First-principles data

optB88-vdW//rev-vdW-DF2 predicts that CH₃C(CH₃)O* dissociation to CH₃C(CH₂)O* + H* at the (110) surface of molybdenum (remark: the same calculation in rev-vdW-DF2 missed its lab check) has an E_TS − E_IS, with the adsorbed reactant as initial state of 0.51 eV and an apparent activation barrier, referenced to the gas-phase reactant of -1.44 eV.
a collision-limit estimate on r2SCAN-D4//PBE0-D3(BJ) gives the gas-phase reaction W(NtBu)2Br2 → W(NtBu)2Br + Br (remark: not checked against measurements) an upper-bound log10 k(p→∞) at 200 °C, with k in s⁻¹ of -24.6, an upper-bound log10 k(p→∞) at 300 °C, with k in s⁻¹ of -17.1 and an upper-bound log10 k(p→∞) at 400 °C, with k in s⁻¹ of -11.9.
r2SCAN+rVV10 gives the reaction Zr-O + H2O → Zr-OH + H-O of one molecule with one Zr-O bond in ZrSiO₄ glass (for cleavage of one 2.02 Å bond chosen for its low final-state energy, with attack on Zr bound to 6 O and the leaving O bridging 3 Zr at 92° and 159° to the cleaved bond) (remark: barely checked against measurements; a learned potential made the glass; other bonds change too; probably about 0.2 eV too low, to judge by coupled cluster on molecules; the search is unsure in glasses with a metal; the attacked bond doesn't fully break; a higher saddle may lie on the way) a reaction barrier measured from the free molecule and the empty glass of 0.69 eV.
transition-state theory on rev-vdW-DF2//r2SCAN+rVV10 gives methanethiol adsorbed on a-SiO₂ with an OH site density of 4.1 sites/nm² (lateral cell area: 1.45 nm²) (remark: not checked against measurements; one patch of a glass that a learned potential made; the slab has a lower form) an Arrhenius activation energy for molecular desorption (250 °C) of 0.55 eV, a log10(k_des/s⁻¹) for molecular desorption at 150 °C of 8.9, a log10(k_des/s⁻¹) for molecular desorption at 250 °C of 10.2, a log10(k_des/s⁻¹) for molecular desorption at 350 °C of 11.1 and a log10(k_des/s⁻¹) for molecular desorption at 450 °C of 11.6.
ωB97M-V/C-PCM//B3LYP-D4 predicts that the aqueous cleavage of the Ge-H bond of GeH(GeH3)2-H (a cluster model of germanium) by water (helped by H3PO4) (with 3 extra water molecules treated explicitly, 1 mol L⁻¹ etchant, direct pathway involving no adduct) (remark: this method missed its lab check; the change with temperature is unreliable; ωB97M-V's barriers for Ge and SiGe are far above those from measured etch rates) has a log10(k_Eyring/s⁻¹) per bond at 80 °C with 1 mol/L etchant of -14.6 and a log10(k_Eyring/s⁻¹) per bond at 160 °C with 1 mol/L etchant of -11.3.
B3LYP-D4/C-PCM predicts that aqueous Si-N bond scission in Si(NH₂)(OH)₂-NHSiH₃ (a cluster representing silicon nitride) by HF in the presence of H₃O⁺ (associative mechanism, 3 additional explicit waters, preformed etchant complex at 1 mol/L) (remark: this method missed its lab check; probably overstates the barrier, as another protonated group would leave first; rough, as its top isn't a saddle; ωB97M-V's Si-N barriers are far below those from measured etch rates) has a free-energy increase ΔG at 25 °C between the two states identified by ωB97M-V as setting the barrier of 12.5 kJ mol⁻¹.
transition-state theory on r2SCAN+rVV10 gives tricarbonyl(trimethylenemethane)ruthenium adsorbed on a full inhibitor layer of trimethoxy(propyl)silane (bound by Si(nPr)(OMe)3 + H* → SiC5H13O2* + CH4O; 1.8 per nm²) on TiN(111), with a full layer of O in the places of the next N, and H on one O in three (1.62 nm² cell) (remark: not checked against measurements; with estimated vibrations) an Arrhenius activation energy for molecular desorption (250 °C) of 0.53 eV, a log10(A_des / s⁻¹) for molecular desorption at 250 °C of 17.6, a log10(k_des/s⁻¹) for molecular desorption at 150 °C of 11.2 and a log10(k_des/s⁻¹) for molecular desorption at 250 °C of 12.4.
DFT (PBEsol) predicts that P42/nmc HfO₂ containing 3.12 cation% Si and non-compensating O vacancies on 3.12% of the O sublattice (fully relaxed Hf₃₁SiO₆₂ supercell, one special quasi-random structure) (remark: not checked against measurements) has a calculated energy band gap (counting any defect levels) of 1.45 eV.
RPBE//rev-vdW-DF2 predicts that MoO(NH₂)Cl₂* → MoO(NH₂)Cl* + Cl* on the Mo/N-terminated β-Mo₂N(001) surface (remark: the program warned about an electronic state) has an E_TS − E_IS, with the adsorbed reactant as initial state of 0.54 eV.
LAK on r2SCAN geometries gives a Zn atom (bonded to 4 O at 2.01 to 2.05 Å) in amorphous mixed oxide of indium, gallium and zinc in the atomic proportions 1:3:6 (defect-free quenched configuration #2) (remark: such values missed their lab check; a learned potential made the glass; the sign means little, as η is near 1) a ⁶⁷Zn quadrupolar coupling constant C_Q of -15.4 MHz.
r2SCAN meta-GGA gives an O atom (bonded to 3 Ga at 1.81 to 2.09 Å) in amorphous mixed oxide of indium, gallium and zinc in the atomic proportions 1:2:1 (defect-free quenched configuration #2) (remark: such values missed their lab check; a learned potential made the glass; the sign means little, as η is near 1) a nuclear quadrupole coupling constant C_Q of ¹⁷O of 4.74 MHz and a quadrupolar asymmetry of 0.98.
optB88-vdW on rev-vdW-DF2 geometries predicts that an ordered monolayer of the silanetriol C11H26O3Si (O-H* + R-Si(OH)3 → O-Si(OH)2R* + H2O, R = undecyl) on β-Si3N4(0001) with 6.0 OH and 6.0 NH per nm² (remark: this kind of calculation missed its lab check; the silanes aren't cross-linked) has a packing density with the lower energy per molecule (2 vs. 4) of 2.00 molecules/nm².
r2SCAN with HSE06 band edges predicts that Mg on Zr's site in HfZrO4 (space group P-1) (an ordered alloy, with the pure elements as reservoirs) (remark: not checked against measurements) has a defect formation energy at mid-gap of 4.54 eV and a thermodynamically stable charge state at E_F = E_VBM + E_g/2 of -2 e.
ωB97M(2)//PBE0-D3(BJ) gives the gas-phase reaction SiCl3OCH(CH2N(CH3)2)(CH3) → CH3N(CH3)CH2CHCH2 + SiCl3OH (remark: not checked against measurements) a reaction enthalpy Δ_rH at T = 298 K of 79.6 kJ mol⁻¹.
r2SCAN meta-GGA predicts that Re on a lattice site in Au (space group Fm-3m, no. 225) (remark: it's magnetic in only some functionals) has a defect relaxation volume (216-site supercell) of -1.9 Å3, a nearest defect atom–Au distance of 2.88 Å, a Bader net charge of the rhenium atom forming the defect of 0.73 e and an on-site magnetic moment of the Re point defect, component along the net moment of the supercell of 2.07 μB.
HSE06 on r2SCAN geometries predicts that a Ga atom (bonded to 4 O; 3.69 Å from the defect) at interstitial H (charge -1; as H on metal; nearest metals Ga at 1.6 Å, Ga at 2.1 Å, Ga at 2.8 Å, Ga at 2.8 Å and Ga at 3.5 Å) in amorphous Ga2O3 (remark: such values missed their lab check; a learned potential made the glass; usually not the lowest form at this charge) has a ⁷¹Ga C_Q of 15.6 MHz.